Calculated properties

Fe5Si3O12 in Cc; r2SCAN+U; conduction-band effective mass along b 13 m₀; electron mass 9° off the a-axis 16 m₀; me* (9° from c*) 21 m₀